Relaxed structures from a DFT study of CoCp(CO)2 adsorbed on Si(100)-(2×1), with one Cl on each dimer atom

They can include metastable forms and reference structures, such as a clean host or a free molecule. Learned potentials proposed many of the starting structures, and made any amorphous part.

A slab (C7Cl8CoH21O2Si56), relaxed in r2SCAN+rVV10 with the first 32 atoms held:
95
Lattice="10.8715 0 0 0 10.8715 0 0 0 32" pbc="T T F"
H 0.805 0.805 5.004
H 6.24 0.804 5
H 1.913 1.913 5.004
H 7.35 1.914 5
H 3.523 3.523 5.004
H 8.958 3.522 5
H 4.63 4.63 5.004
H 10.068 4.632 5
H 0.804 6.24 5
H 6.241 6.241 5.004
H 7.348 7.348 5.004
H 1.914 7.35 5
H 3.522 8.958 5
H 8.959 8.959 5.004
H 4.632 10.068 5
H 10.066 10.066 5.004
Si 0 0 5.927
Si 5.436 0 5.927
Si 2.718 2.718 5.927
Si 8.154 2.718 5.927
Si 0 5.436 5.927
Si 5.436 5.436 5.927
Si 2.718 8.154 5.927
Si 8.154 8.154 5.927
Si 4.077 1.359 7.286
Si 9.513 1.359 7.286
Si 1.359 4.077 7.286
Si 6.795 4.077 7.286
Si 4.077 6.795 7.286
Si 9.513 6.795 7.286
Si 1.359 9.513 7.286
Si 6.795 9.513 7.286
Si 8.133 0.021 8.643
Si 5.457 2.697 8.643
Si 10.85 2.74 8.642
Si 8.176 5.415 8.643
Si 2.696 5.458 8.643
Si 0.022 8.132 8.643
Si 5.414 8.176 8.642
Si 2.74 10.85 8.643
Si 1.358 1.359 9.921
Si 4.076 4.078 9.923
Si 6.795 6.797 9.921
Si 9.512 9.512 9.924
Si 6.795 1.359 10.076
Si 9.514 4.078 10.077
Si 1.359 6.795 10.078
Si 4.077 9.512 10.077
Si 0 0 11.244
Si 2.715 2.719 11.244
Si 5.435 5.439 11.242
Si 8.154 8.152 11.247
Si 8.155 2.718 11.471
Si 0 5.436 11.476
Si 2.718 8.154 11.476
Si 5.436 10.87 11.473
Si 9.579 1.294 12.723
Si 4.011 1.424 12.72
Si 1.424 4.012 12.728
Si 6.731 4.145 12.717
Si 4.143 6.729 12.728
Si 9.447 6.859 12.729
Si 6.86 9.447 12.727
Si 1.293 9.578 12.726
Si 2.213 0.507 13.933
Si 0.501 2.216 13.942
Si 4.936 3.221 13.925
Si 3.225 4.929 13.938
Si 7.651 5.934 13.943
Si 5.943 7.647 13.939
Si 10.367 8.658 13.94
Si 8.658 10.37 13.937
Cl 2.709 0.011 15.874
Cl 8.157 0.014 15.87
Cl 0.002 2.692 15.879
Cl 5.462 2.715 15.852
Cl 2.739 5.414 15.88
Cl 8.132 5.431 15.879
Cl 5.449 8.137 15.881
Cl 10.861 8.165 15.878
H 5.422 10.826 17.171
C 5.45 0.159 18.228
H 3.88 1.714 18.497
O 9.469 1.703 18.81
C 4.641 1.083 18.93
C 8.326 1.67 18.94
O 6.424 4.481 18.909
H 7.13 9.75 18.949
C 6.5 3.337 19.004
Co 6.624 1.631 19.143
C 6.354 10.467 19.173
C 5.005 1.045 20.324
C 6.052 0.12 20.476
H 4.564 1.647 21.103
H 6.565 10.745 21.391

A slab (C7Cl8CoH21O2Si56), relaxed in r2SCAN+rVV10 with the first 32 atoms held:
95
Lattice="10.8715 0 0 0 10.8715 0 0 0 32" pbc="T T F"
H 0.805 0.805 5.004
H 6.24 0.804 5
H 1.913 1.913 5.004
H 7.35 1.914 5
H 3.523 3.523 5.004
H 8.958 3.522 5
H 4.63 4.63 5.004
H 10.068 4.632 5
H 0.804 6.24 5
H 6.241 6.241 5.004
H 7.348 7.348 5.004
H 1.914 7.35 5
H 3.522 8.958 5
H 8.959 8.959 5.004
H 4.632 10.068 5
H 10.066 10.066 5.004
Si 0 0 5.927
Si 5.436 0 5.927
Si 2.718 2.718 5.927
Si 8.154 2.718 5.927
Si 0 5.436 5.927
Si 5.436 5.436 5.927
Si 2.718 8.154 5.927
Si 8.154 8.154 5.927
Si 4.077 1.359 7.286
Si 9.513 1.359 7.286
Si 1.359 4.077 7.286
Si 6.795 4.077 7.286
Si 4.077 6.795 7.286
Si 9.513 6.795 7.286
Si 1.359 9.513 7.286
Si 6.795 9.513 7.286
Si 8.133 0.021 8.643
Si 5.457 2.696 8.643
Si 10.85 2.74 8.642
Si 8.176 5.415 8.643
Si 2.696 5.458 8.643
Si 0.022 8.132 8.643
Si 5.414 8.176 8.642
Si 2.74 10.85 8.642
Si 1.359 1.359 9.921
Si 4.077 4.077 9.923
Si 6.795 6.796 9.921
Si 9.513 9.511 9.923
Si 6.795 1.359 10.076
Si 9.514 4.078 10.076
Si 1.36 6.795 10.078
Si 4.077 9.512 10.077
Si 0.002 0 11.243
Si 2.716 2.719 11.243
Si 5.436 5.438 11.243
Si 8.154 8.152 11.247
Si 8.155 2.718 11.471
Si 0.001 5.436 11.475
Si 2.719 8.154 11.475
Si 5.436 10.87 11.473
Si 9.581 1.295 12.72
Si 4.011 1.424 12.72
Si 1.425 4.012 12.727
Si 6.731 4.144 12.719
Si 4.143 6.729 12.727
Si 9.447 6.859 12.729
Si 6.861 9.447 12.726
Si 1.294 9.578 12.726
Si 2.213 0.507 13.933
Si 0.501 2.216 13.94
Si 4.935 3.221 13.928
Si 3.225 4.93 13.938
Si 7.652 5.933 13.942
Si 5.944 7.646 13.938
Si 10.367 8.659 13.939
Si 8.659 10.371 13.933
Cl 2.708 0.01 15.875
Cl 8.161 0.022 15.864
Cl 0.003 2.694 15.877
Cl 5.455 2.713 15.856
Cl 2.736 5.417 15.879
Cl 8.132 5.431 15.879
Cl 5.452 8.137 15.88
Cl 10.859 8.167 15.878
H 5.42 10.834 17.14
C 5.512 0.103 18.204
H 3.939 1.612 18.664
H 7.25 9.685 18.741
O 9.555 1.707 18.816
C 8.413 1.637 18.94
O 6.422 4.387 18.92
C 4.735 0.97 19.011
C 6.534 3.246 19.006
Co 6.712 1.543 19.135
C 6.478 10.372 19.054
C 5.179 0.852 20.377
C 6.25 10.815 20.404
H 4.776 1.394 21.218
H 6.825 10.525 21.268
